P63/mmc Pt2B(10-10) on Fm-3m Rb2SnCl6(111) was studied in r2SCAN+rVV10, where its shortest interatomic distance across the interface equals 3.10 Å and its interfacial dipole energy equals 0.75 eV.
Measurements on Pd on Ga2O3 (β) find a Schottky barrier for electrons of 1.27 eV (single crystal, (010) face, 300 K, internal photoemission). Within r2SCAN with HSE06 band edges, Pd/α-Ga2O3(0001) (remark: this method failed its lab check) is found to have an n-type SBH of 1.93 eV and a p-type SBH of 2.69 eV.
hexagonal PrBr3(10-11) covered by NaCl-type LiH(100) was studied in r2SCAN+rVV10 with HSE06 band edges (remark: 4f levels left out), where its valence band offset E_v(film) − E_v(substrate) equals 2.55 eV and its conduction band offset E_c(film) − E_c(substrate) equals 2.20 eV.
Within r2SCAN with hybrid band edges, amorphous Ge0.7Er0.3O1.85 on GaN (remark: a learned potential made the glass; this method failed a lab check: barrier for electrons; 4f levels left out) is found to have a conduction band offset (CBO, barrier for electrons) of 1.11 eV.
bcc Nb(110) on an orthorhombic YAlO3(001) substrate was studied in r2SCAN+rVV10 (remark: this method failed a lab check: work of separation), where its work of interfacial separation equals 2.08 J/m².
Within HSE06 + spin-orbit coupling, Hg0.6875Zn0.3125Se0.75Te0.25/CdS0.625Te0.375 (substrate: GaSb(001)) is found to have a conduction band offset E_c(second layer) − E_c(first layer) of 0.794 eV, a valence band offset E_v(first layer) − E_v(second layer) of 0.274 eV, a theoretical band gap E_g of the first layer of 0.230 eV and a theoretical band gap E_g of the second layer of 1.297 eV.
cubic ZnSe(111)A on a trigonal SrZn2P2(0001) substrate was studied in r2SCAN+rVV10, where its work of interfacial separation equals 0.92 J/m², its shortest interatomic distance across the interface equals 2.52 Å and its interfacial dipole energy equals -0.15 eV.
crystalline Y on amorphous HfO2 with 4.5 O/nm² between them was studied in r2SCAN with HSE06 band edges (remark: a learned potential made the glass; doubtful), where its p-type SBH equals 4.584 eV.
Within r2SCAN meta-GGA, interstitial O at the C49-TiSi2(021)/Si(110) interface (2D concentration of 1.19×10¹⁴ atoms per cm²) (remark: another sort of site lies lower; the contact is strongly strained; an idealized interface; this method failed its lab check) is found to have an energy change on moving from the main interface site to an interstitial site in the bulk of silicon of 1.63 eV, an E_rel of the interface interstitial vs. the main interface site of 0.00 eV, an impurity energy on the silicon sublattice deep inside C49-TiSi2, measured from the main interface site of 3.30 eV and an energy cost of moving the impurity from the main interface site to an interstitial site in bulk C49-TiSi2 of 3.41 eV.
Within HSE06 with r2SCAN's spin-orbit shift, the 2D heterostructure MoSeS/WSeS is found to have a theoretical band gap E_g of the bottom layer of 1.904 eV and a theoretical band gap E_g of the top layer of 1.938 eV.
Within r2SCAN meta-GGA, largely disordered PtTi on amorphous Al2O3 with 7 O/nm² between them (remark: a learned potential made the glass) is found to have a Φ_m of the separated electrode of 4.542 eV.
Within r2SCAN+rVV10, monoclinic CuAl(11-2) on a chalcopyrite CuInTe2(110) substrate is found to have a shortest interatomic distance across the interface of 2.47 Å and an interfacial dipole energy of -0.08 eV.
Within r2SCAN+rVV10 with HSE06 band edges, cubic InSb(110) covered by hexagonal InGaO3(10-12) is found to have a valence band offset E_v(film) − E_v(substrate) of -3.33 eV and a conduction band offset E_c(film) − E_c(substrate) of -0.12 eV.
R-3m RbTmS2(10-14) on R3m CsGeI3(11-20) was studied in r2SCAN+rVV10, where its work of interfacial separation equals 0.23 J/m², its shortest interatomic distance across the interface equals 3.34 Å and its interfacial dipole energy equals -0.07 eV.
trigonal Ta2C(0001) on a rhombohedral B6P(01-12) substrate was studied in r2SCAN+rVV10 (remark: this method failed a lab check: work of separation), where its work of interfacial separation equals 5.03 J/m².
a-HfSiO4 with a crystalline NbTiC2 overlayer, with 4.5 O/nm² at the interface was studied in r2SCAN meta-GGA (remark: a learned potential made the glass; this method failed its lab check), where its effective work function (EWF) equals 4.025 eV.
Zr/GaP(001) was studied in r2SCAN with HSE06 band edges (remark: this method failed a lab check: a barrier's change between two contacts on one III–V crystal; this method failed a lab check: a barrier's change between two nitrides or other such compounds on Si or Ge), where its n-type SBH equals 0.87 eV and its p-type SBH equals 1.37 eV.
Sn(100) on S-ended Ti2SC(0001) (211 MAX structure) was studied in r2SCAN+rVV10, where its work of separation (WoS) equals 1.05 J/m², its work of adhesion (capped at twice the metal surface energy) equals 1.05 J/m², its equilibrium contact angle equals 39 deg and its interfacial separation equals 2.64 Å.
Within r2SCAN+rVV10, orthorhombic YFeO3(100) on a perovskite YCrO3(100) substrate is found to have a work of interfacial separation of 3.50 J/m², a shortest interatomic distance across the interface of 2.00 Å and an interfacial dipole energy of 0.01 eV.
Pmc21 AlGaN2(010) [wurtzite (10-10)] on P2/c MgWO4(010) was studied in r2SCAN+rVV10, where its work of interfacial separation equals 1.57 J/m², its shortest interatomic distance across the interface equals 2.02 Å and its interfacial dipole energy equals 1.13 eV.
Within r2SCAN+rVV10, Fd-3m ZrMo2(111) on P63/mmc Zr2N2S(0001) is found to have a shortest interatomic distance across the interface of 1.97 Å and an interfacial dipole energy of 0.49 eV.
P21/m HfS3(001) on Ia-3 Mg3P2(110) was studied in r2SCAN+rVV10 with HSE06 band edges, where its valence band offset E_v(film) − E_v(substrate) equals -0.05 eV and its conduction band offset E_c(film) − E_c(substrate) equals -0.34 eV.
Within r2SCAN+rVV10, Pm-3m NiAl(110) on P63/mmc InGaO3(11-20) (remark: this method failed a lab check: work of separation) is found to have a work of interfacial separation of 1.82 J/m².
bilayer RuOCl2 was studied in r2SCAN+rVV10 (remark: this method failed a lab check: normal stiffness), where its out-of-plane interlayer force constant per unit area equals 50.9 GPa/nm.
In experiments on Au on SiO2 (amorphous), the Schottky barrier for electrons is 4.1 eV (film, metal Fermi level to SiO2 conduction band edge, MOS structure). Within r2SCAN+rVV10 with HSE06 band edges, the interface between Au(111) and rutile-type SiO2(100) is found to have an n-type SBH of 2.90 eV.
a cubic CoAl(110)/hexagonal InGaO3(11-20) Schottky contact was studied in r2SCAN+rVV10 with HSE06 band edges (remark: this method failed a lab check: a barrier's change between two metals on one substrate), where its n-type SBH equals 0.25 eV and its p-type SBH equals 3.05 eV.
Within r2SCAN+rVV10 with HSE06 band edges, wurtz-stannite AgCd2GaS4(100) covered by tetragonal SnO2(110) is found to have a valence band offset E_v(film) − E_v(substrate) of -2.06 eV and a conduction band offset E_c(film) − E_c(substrate) of -1.43 eV.
Within r2SCAN meta-GGA, a-Al2O3 with a Tl3Zr overlayer (remark: a learned potential made the glass; this method failed a lab check: effective work function on HfO₂) is found to have an effective work function (EWF) of 3.751 eV.
Within r2SCAN with hybrid band edges, a-La0.8Nb0.2O1.7 on top of GaN (remark: a learned potential made the glass) is found to have a valence band offset (VBO, barrier for holes) of 0.563 eV.
C2/c Y2GeO5(10-1) on R-3m SrNiF6(10-10) was studied in r2SCAN+rVV10, where its work of interfacial separation equals 0.94 J/m², its shortest interatomic distance across the interface equals 2.27 Å and its interfacial dipole energy equals -0.42 eV.
Within r2SCAN+rVV10, the interface between Ti(0001) and WB(112) (remark: this method failed its lab check) is found to have a work of separation (WoS) of 5.23 J/m², a work of adhesion (capped at twice the metal surface energy) of 4.81 J/m² and an equilibrium contact angle of 0 deg.
tetragonal WO3(001) on a tetragonal ZnGa2S4(100) substrate was studied in r2SCAN+rVV10, where its work of interfacial separation equals 0.16 J/m², its shortest interatomic distance across the interface equals 2.96 Å and its interfacial dipole energy equals 0.27 eV.